DFT results

compound & symmetry & case & functional & remark & result \\
\hline
gas-phase WF(NH₂) fragmenting into W(NH₂) and atomic fluorine & - & - & B2GP-PLYP-D3(BJ)//ωB97X-D3(BJ) & not checked against measurements; a ground state's spin is unsure & BDE at 0 K 6.13 eV \\
splitting of surface-bound BCl into adsorbed boron and chlorine atoms on W(110) & - & - & RPBE//rev-vdW-DF2 & not checked against measurements & ΔE of reaction with adsorbates at infinite separation -0.29 eV \\
gas-phase reaction HfH2 → HfH + H & - & - & ωB97M-V//PBE0-D3(BJ) in PySCF & not checked against measurements; spin-contaminated; spin-orbit coupling is treated only roughly & bond strength as the dissociation enthalpy at T = 298 K 286.3 kJ mol⁻¹ \\
HfSiO₄ (hafnium(IV) silicate) & I4₁/amd & O vacancy (V_O), charge +1, spin 1/2, about Cs symmetry, nucleus: Si with 3 O at 1.61 Å, with the most spin & PBEsol on HSE06 geometries & this charge is never the stable one; the isotropic part lacks core polarization & Fermi-contact hyperfine coupling a for silicon-29 -486 MHz; ²⁹Si dipolar hyperfine coupling T (A∥ = a_iso + 2T) -37.7 MHz \\
free pair of neutral magnesium and niobium atoms & - & most stable electronic state found & scalar-relativistic r2SCAN & - & gap from the lowest to the next electron configuration found with the atoms 1.5 Å apart 0.09 eV; gap from the lowest to the next electron configuration found with the atoms 1.6 Å apart 0.22 eV; gap from the lowest to the next electron configuration found with the atoms 1.8 Å apart 0.67 eV; gap from the lowest to the next electron configuration found with the atoms 2 Å apart 0.76 eV; gap from the lowest to the next electron configuration found with the atoms 2.2 Å apart 0.51 eV; gap from the lowest to the next electron configuration found with the atoms 2.4 Å apart 0.24 eV \\
a free-standing (101) film of 10 cation layers cut from rutile (P42/mnm) TiO2 & - & bare & r2SCAN+rVV10 & not checked against measurements; the k-mesh can miss a band edge & ionization energy averaged over both surfaces 6.93 eV; mean electron affinity of the two faces 4.62 eV; computed bandgap energy (counting any surface states) 2.3 eV \\
a-InGaZnO₄ (6.9 OH/nm²) & - & B atom (bonded to 3 F, and to O of the surface) of intact adsorbed BF3, adsorption density 0.86 nm⁻² & HSE06 ΔSCF on r2SCAN+rVV10 geometries & not checked against measurements; one small patch, and a learned potential made the glass; the surface is metastable, as it has a lower form; partly dissociated, with a bond stretched by over 18%; a bond of the surface opens & B 1s BE shift from B with 3 bonded F neighbors in BF₃ vapor -4.11 eV \\
amorphous In2O3 & - & O atom (neighbours In at 2.07 Å (which has 6 O), In at 2.09 Å (5 O), In at 2.11 Å (5 O); 2.71 Å from the defect) at interstitial H (charge -1; as H on metal; nearest metals In at 2.0 Å, In at 2.0 Å, In at 2.6 Å, In at 2.8 Å and In at 3.4 Å) & LAK on r2SCAN geometries & such values missed their lab check; a learned potential made the glass; usually not the lowest form at this charge & ¹⁷O quadrupolar coupling constant C_Q 4.19 MHz; asymmetry parameter η of the electric field gradient tensor 0.81 \\
interstitial H near the interface of amorphous HfO2 on amorphous InGaZnO4 & - & 3.7 Å into the amorphous HfO2 from interface 2, bonded to 1 O at charge +1, bonded to 2 Hf at charge -1 & TASK & one site in one model; shallow levels aren't counted & stable charge q between the valence and conduction band edges of a-InGaZnO₄ 1 e \\
zinc-blende GeSi & F-43m & Mn on Ge's site & DD-RSH-CAM & unreliable, as a larger cell changes the relaxation energy greatly; this method missed its lab check on levels & ⟨ħω⟩ (e⁻ capture, initial q = 0) 34 meV \\
4H-carborundum & P6₃mc & H interstitial defect (Hᵢ), polytype 4H, total charge Q = +1 & HSE06 (partly with r2SCAN force constants) + T-matrix & not checked against measurements; the defect's scattering is probably a little low; a weak resonance can come from the cell's size; rough, as an atom is too loosely held to be harmonic & phonon frequency at the scattering resonance 4.1 THz \\
alpha-quartz silicon(IV) oxide & P3₂21 & Hg on the Si site (Hg_Si), charge -2, atom: Si with 4 O at 1.56 to 1.65 Å, 3.4 Å from the defect & PBEsol ΔSCF on r2SCAN geometries & such values missed their lab check; the frozen core may make Si's shifts 10 to 20% too large & Si 2p core-level shift relative to the perfect crystal -2.75 eV \\
individual Re adatom on monolayer graphene & - & no chemical reaction with the support & DFT-PBEsol & the same calculation in r2SCAN+rVV10 missed its lab check & binding energy relative to the free atom (positive = bound) 0.09 eV \\
amorphous Si3N4 & - & reaction Si-N + H2S → Si-SH + H-N of one molecule with one Si-N bond, at one 1.81 Å bond picked as typical, with the attacked Si bonded to 4 N, and the leaving N to 3 Si at angles of 114° and 125° to the bond & transition-state theory on r2SCAN+rVV10 & not checked against measurements; a learned potential made the glass; other bonds change too; may be several orders of magnitude too high; the highest of 2 saddles; includes the molecule's move from another atom, where it may react more easily; a higher saddle may lie on the way; no tunnelling or back reaction & log10 of the first-order rate constant in s⁻¹ at 25 °C for a molecule adjacent to the bond -5.2 \\
amorphous In-Ga-Zn oxide (In:Ga:Zn = 1:1:4) & - & 11 O atoms (those within 4 Å of the defect) at an O vacancy holding one H (charge +1; as H on metal; the missing O was bonded to 1 In and 2 Zn; nearest metals Zn at 1.8 Å, In at 2.0 Å, Zn at 3.0 Å, Zn at 3.1 Å and Ga at 3.1 Å) & DFT-r2SCAN & not checked against measurements; a learned potential made the glass; without the cell's charged background, about 0.2 eV higher per unit of positive charge & mean initial-state ΔEB(O 1s) relative to the same atoms with no defect 0.13 eV \\
interstitial H in amorphous In-Zn oxide (In:Zn = 1:2) & - & charge -1, as a hydroxyl whose O is bonded to Zn at 2.01 Å, In at 2.16 Å, with the next O 2.0 Å from H & DFT-r2SCAN & a learned potential made the glass; this method's wavenumbers just missed their lab check & O-H stretching frequency in the harmonic approximation 3584 cm⁻¹; d_O-H 0.971 Å; q_Bader(H) 0.57 e \\
amorphous Si₂₈B₂₄N₅₄C₈H₁₀ cell representing SiBCN with 8 at.% H & - & one Kr atom, guest stationary in the most stable position of one cell, its centre 2.6 Å from the nearest atom of the empty glass, nearest guest–host pair Kr–H at 2.64 Å & r2SCAN+rVV10 & the glass is a bond-switching model & krypton partial charge from Bader analysis 0.00 e; maximum displacement d_max of any glass atom 0.09 Å; glass strain energy 0.04 eV \\
IrAl(110) surface, CsCl prototype, beneath a thin TaN film quenched from the melt & - & 43×10¹⁴ atoms/cm² in the layer, 2-sample average, 101 Å² lateral cell & LAK + Boltzmann transport & the same calculation in r2SCAN missed its lab check on pure metals; a learned potential made the layer; a wider cell would probably scatter more & degree of diffuse electron scattering, 1 - p (0 when purely specular) 0.370; surface-scattering contribution to the resistivity–thickness product per surface, thick-film limit, averaged over current directions 18.05 μΩ cm nm; resistivity increase due to surface scattering times film thickness, per surface, for thick films carrying current along [001] 7.90 μΩ cm nm; resistivity increase due to surface scattering times film thickness, per surface, for thick films carrying current along [1-10] 28.50 μΩ cm nm \\
dissociation of adsorbed Mo((CH₃)₃CN) into Mo* and (CH₃)₃CN* on Mo(110) & - & - & RPBE//rev-vdW-DF2 & this method puts whole depositions too far uphill; a bond is so stretched that an adsorbate may be little more than its pieces; a ligand is bound by another atom than usual & ΔE of reaction with adsorbates at infinite separation -0.23 eV \\
gas-phase dissociative ionization e⁻ + ZrCl3(acac) → ZrCl3⁺ + acac + 2 e⁻ & - & acac: acetylacetonato & PBE0-D3(BJ)//ωB97X-D3(BJ) & not checked against measurements & thermochemical reaction threshold ΔE(0 K) 12.88 eV \\
orthorhombic LaYO3 & Pnma & - & DFT-PBEsol & this method missed its lab check & computed bandgap energy 4.4 eV \\
clean Cu(111) surface & - & F atom (bonded to 3 Cu of the surface; one of 2 alike) of reacted F2 (split into 2 × F (on Cu)), adsorption density 1.14 nm⁻² & RPBE ΔSCF on r2SCAN+rVV10 geometries & not checked against measurements; other products may be lower & F 1s binding energy plus the adsorbate-free surface's work function, minus the same level's binding energy for F bonded to F in gas-phase F₂ -9.02 eV \\
Al(EtCp)(CH3)2 adsorbed on Al/Ni-terminated NiAl(110) & - & - & rev-vdW-DF2 & this method missed its lab check & energy of adsorption (negative = exothermic) -1.24 eV; formation energy (reference species: Al(s), CH₄(g), H₂(g)) 6.96 eV \\
the reaction Ru(Me-amd)2(CO)2* → Ru(Me-amd)(CO)2* + Me-amd* on Ru(10-15) & - & Me-amd: N,N'-dimethylacetamidinate & RPBE//rev-vdW-DF2 & - & activation energy from the adsorbed reactant 0.04 eV; transition-state level on the energy profile, with the gas-phase reactant as zero -1.84 eV \\
Si₂N₂O (disilicon dinitride oxide) & Cmc2₁ & N vacancy (V_N), spin state with total moment 1 μB for defect charge 0 and 0 μB for defect charge -1 & DFT-r2SCAN & the same atoms are lower as another defect; such values missed their lab check & emission FWHM at 0 K for electron capture in charge state 0 0.64 eV; emission bandwidth at 0 K for hole capture by a center of charge -1 0.63 eV \\
the aqueous conversion of [RuO(O2)(OH)2(H2O)] (trigonal bipyramidal, triplet, ligand bound by 1 O) to [RuO(HO2)(OH)3] (trigonal bipyramidal, singlet, ligand bound by 1 O, protonated at O) & - & balanced by liquid water; ligand, in any protonation state: peroxide & r2SCAN-D4/SMD//B3LYP-D4 with no outer waters & not checked against measurements; a ligand is largely a radical, so the oxidation state is only formal & Gibbs energy change under standard-state conditions at 25 °C -37.5 kJ mol⁻¹ \\
CrB-type YGe & Cmcm & r2SCAN structure, axes c < a < b & DFT-r2SCAN & - & ballistic conductance per unit area across the (001) plane 0.681 ×10¹⁵ S/m²; ballistic conductance per unit area across the (100) plane 0.173 ×10¹⁵ S/m²; ballistic conductance per unit area across the (010) plane 0.272 ×10¹⁵ S/m²; ballistic conductance per unit area across the (110) plane 0.196 ×10¹⁵ S/m²; ballistic conductance per unit area across the (101) plane 0.510 ×10¹⁵ S/m²; ballistic conductance per unit area across the (011) plane 0.642 ×10¹⁵ S/m² \\
amorphous InGaZnO_x (In/Ga/Zn molar ratio 2/2/1) & - & Ga atom (bonded to 4 O at 1.84 to 1.87 Å), defect-free quenched configuration #7 & r2SCAN with semicore states & such values missed their lab check; a learned potential made the glass & ⁷¹Ga quadrupolar coupling constant C_Q -13.3 MHz \\
solid Ca(tmeda)(C2H12B2N)2 (C2H12B2N has SMILES [BH3-][N+]([BH3-])(C)C) & - & crystalline molecular solid, P21/c symmetry, primitive-cell Z = 4 & rev-vdW-DF2 & - & d_avg(Ca–N) 2.581 Å; d_avg(Ca–B) 2.768 Å; shortest intermolecular hydrogen–hydrogen contact distance 2.14 Å; shortest intermolecular C···B distance 3.44 Å; shortest intermolecular C···H distance 2.76 Å \\
diamond cubic elemental silicon & Fd-3m & substitutional I (I_Si), using elemental reference phases for the atomic chemical potentials & DFT-HSE06 & not checked against measurements & formation energy (EF = Eg/2) 3.77 eV; thermodynamically stable charge state at EF = E_VBM + Eg/2 1 e; defect formation energy of the +2 charge state for EF at the valence band edge 2.79 eV; defect formation energy of the +1 charge state for EF at the valence band edge 3.20 eV; defect formation energy of the 0 charge state for EF at the valence band edge 4.19 eV \\
Co(iPr-dad)2 adsorbed on Si-terminated CoSi2(111) precovered with 4.0 I per nm² & - & 1.49 nm² cell, iPr-dad: 1,4-diisopropyl-1,4-diazabutadiene & r2SCAN+rVV10//rev-vdW-DF2 & the same calculation in rev-vdW-DF2 missed its lab check on clean surfaces & energy of adsorption (negative = exothermic) -0.93 eV; E_ads − E_ads(clean surface), positive if weaker 0.51 eV \\
gas-phase SCl₃ fragmenting into SCl₂ and atomic chlorine & - & - & ωB97M-V//ωB97X-D3(BJ) & not checked against measurements & BDE at 0 K 0.66 eV \\